formula  space group  functional  remark  E_f [eV per atom]
intermetallic Rb₂KAu₃Bi₂  R3̄m  PBEsol  -  -0.31
C₆GeSi₅  P3m1  SOGGA  -  0.44
Nb₃MoC₂N₂  P3m1  MS-B86bl  doubtful: it includes the strain energy of another functional's geometry  -0.60
zirconium tungsten nitride (ZrWN₂)  P6̄  LAK  doubtful: it includes the strain energy of another functional's geometry  -1.04
intermetallic TaW₂Al₆  C222  HSE06  doubtful: it includes the strain energy of another functional's geometry  -0.04
AlNb2Mo  Immm  LDA  -  -0.13
MgCoCuZn  Pmmm  PBEsol  -  0.02
PbMg₄Se₂Te₃  I4̄m2  AM05  doubtful: it includes the strain energy of another functional's geometry  -0.79
zirconium palladium selenide (Zr₆PdSe₂)  P6̄2m  HSE06  -  -0.84
SnGeSb  P3̄m1  r2SCAN  -  0.15
Nb5MnPt4  P4/mmm  HSE06  -  -0.42
intermetallic Ba₈Cu₃Ag₃Zn₂  P1  HSE06  -  -0.14
palladium hafnium germanide (Pd₆HfGe₄)  P6̄m2  vdW-DF2  -  -0.32
intermetallic Ni₂Co₄Al₃  P3̄m1  SevenNet-l3i5 (machine-learned potential)  -  -0.27
Ge3SiC4  Pm  HSE06  doubtful: it includes the strain energy of another functional's geometry  0.88
SnGeO₃  P2₁/c  r2SCAN+rVV10  -  -1.64
intermetallic Sc₄RhCu₂Pb  R3̄m  vdW-DF3-opt2  doubtful: it includes the strain energy of another functional's geometry  -0.50
titanium niobium vanadium nitride (Ti₃Nb₂V₂N₇)  R3m  PBEsol  -  -1.52
Ti5Co2  C2/c  HSE06  doubtful: it includes the strain energy of another functional's geometry  -0.04
intermetallic Ti₃TaMn₄  C2/m  HSE06  doubtful: it includes the strain energy of another functional's geometry  0.54
Pd2AgCu3  Fddd  r2SCAN  -  -0.05
gallium aluminum nitride (Ga₂AlN₃)  C222  r2SCAN  -  -1.00
lanthanum gallium tungsten oxide (LaGaWO₆)  P312  PBEsol  -  -2.57
Hf2Mo3N4  P-3m1  PET-OMat-S (machine-learned potential)  -  -0.89